Calculated properties

formula	space group	system	method	remark	result
polar orthorhombic hafnium oxide	-	diffusion of interstitial Au, q = -1	RPA+ on HSE06's orbitals	In r2SCAN a form with the displaced host atom further from the guest, or the host further rearranged, lies up to 0.1 eV below the lowest compact form; this method missed its lab check	E_mig for diffusion along [0 0 1] 1.36 eV
AgMg2AlSe4 (silver magnesium aluminum selenide)	#121	(101) surface, outermost layer a half-occupied layer of Ag, subsurface Se	r²SCAN+rVV10	-	height of occupied surface states above the valence-band maximum (VBM) 0.43 eV; isotropic surface stress f (tensile positive) -0.1 N/m
YSi0.733Ga0.267	#63	random substitutional alloy	DFT-r2SCAN	-	alloy formation energy relative to the end members -12.3 meV/atom; symmetric Margules parameter W -0.126 eV per shared site; total spin moment per atom 0.00 Bohr magnetons per atom; ρ 4.77 g/cm3; excess volume relative to Vegard's law 0.0 %
Y-Ni-Sn compound Y2Ni2Sn	#71	(011) surface, outermost layer a half-occupied layer of Sn, subsurface YNi	DFT-r2SCAN	-	surface energy per unit area 1.3 J/m^2
BaTa2O6	Pmma	(100) surface, ending in half a plane of BaO over O, from the bulk band edges	DFT-r2SCAN	-	ionization potential 5.7 eV
La-Pd-In compound LaPdIn5	#123	(001) surface, outermost layer a half-occupied layer of Pd, subsurface 2 In	DFT-r2SCAN	-	surface energy per unit area 0.9 J/m^2
La2WO6 (lanthanum tungsten oxide)	#31	(110) surface, outermost layer O, subsurface 2 O, a half-occupied layer of W, La2O, 2 O, O and LaO2, from the bulk band edges	DFT-r2SCAN	-	electron affinity 3.3 eV
orpiment (As2S3)	P21/c	As vacancy, site 4e at 0.38 0.18 0.01, in the growth that favours it most	r²SCAN+rVV10 with HSE06 band edges	-	defect formation energy E^f for a mid-gap Fermi level 1.09 eV
(11-22) SrGeTeO6 surface	#149	outermost layer O, subsurface 2 O	DFT-r2SCAN	-	calculated Eg(surface) 2.64 eV
K3Na2SnP3 (potassium sodium tin phosphide)	#64	Na vacancy, position 8d, fractional coordinates 0.08, 0, 0, growth limit with the lowest E_form for this defect	r²SCAN+rVV10 with HSE06 band edges	further charges may be stable	defect formation energy E^f for a mid-gap Fermi level 0.93 eV
SrBiSe2F	P4/nmm	F vacancy	DD-RSH-CAM	By its imaginary polar vibration the perfect crystal would distort at 0 K, and these numbers are for the undistorted form	(+/0) charge transition level above the VBM 0.93 eV; (+/0) charge transition level below the CBM 0.00 eV
Cs2Te3 (cesium telluride)	#36	Sb substitutional on Te, site 4a: 0 0.28 0.65	r²SCAN+rVV10 with HSE06 band edges	-	(+/0) charge transition level above the VBM 0.25 eV; (+/0) charge transition level below the CBM 0.91 eV; (0/-) charge transition level above the VBM 1.08 eV; (0/-) charge transition level below the CBM 0.08 eV
(100) AuCd-type NbPt surface	-	outermost layer NbPt, subsurface NbPt	DFT-r2SCAN	-	WF 4.7 eV
TiBrCl	#31	-	r²SCAN+U+rVV10	-	area-normalized exfoliation energy 12.3 meV Å⁻²; per-atom exfoliation energy 51 meV/atom; single-layer ionization energy (IE) 5.28 eV; monolayer electron affinity 3.13 eV
cobalt carbonate (CoCO3)	#167	neutral Co vacancy, Co-rich regime	r²SCAN+U	-	change in net magnetic moment 5 μ_B
HfFe2Si2 (hafnium iron silicide)	#57	(100) surface, outermost layer Si, subsurface Fe	DFT-r2SCAN	-	surface energy per unit area 2.1 J/m^2
RbLiMoO4	Cc	Rb vacancy	r²SCAN with HSE06 band edges	further charges may be stable	unpaired electron count at charge 0 1; unpaired electron count at charge -1 0.00
CaHg3Br8 (calcium mercury bromide)	#166	-	DFT-HSE06	-	calculated monolayer bandgap Eg 3.27 eV
TaVO5 (tantalum vanadium oxide)	#62	-	DFT-r2SCAN	-	hull distance 0.0 meV/atom; atomisation energy per atom 6.67 eV/atom; ρ 4.50 g/cm3; formation energy with SOC -2.831 eV/atom
(010) AgOF surface	#2	outermost layer F, subsurface Ag	DFT-r2SCAN	-	offset of the empty surface band minimum below the bulk CBM 0.39 eV; isotropic surface stress f (tensile positive) 0.1 N/m
AlWO4 (aluminum tungsten oxide)	#12	-	DFT-r2SCAN	-	cohesive energy per atom with spin-orbit coupling (SOC) 6.46 eV/atom
2H-tungsten diselenide	-	In substitutional on W	DD-RSH-CAM	further charges may be stable	0–0 transition energy for electron capture starting from charge state 0 0.85 eV; dFC (electron capture, initial charge state 0) 0.09 eV; mean phonon energy of the q → q − 1 electron-capture transition with q = 0 17 meV; Huang–Rhys factor (lower bound) for electron capture in the 0 charge state 5.1; classical electron capture barrier ΔEb (initial charge 0) 1.64 eV; emission peak energy for radiative electron capture in charge state 0 0.76 eV
hafnium titanate (HfTiO4)	#88	Nb substitutional on Hf	r²SCAN with HSE06 band edges	further charges may be stable	FWHM at 300 K of the luminescence from hole capture by a centre of charge 0 0.60 eV
In2GeSe	#122	antisite Se on the In sublattice	r²SCAN+rVV10 with HSE06 band edges	-	unpaired electron count at charge +1 0.00; unpaired electron count at charge 0 1; unpaired electron count at charge -1 0.00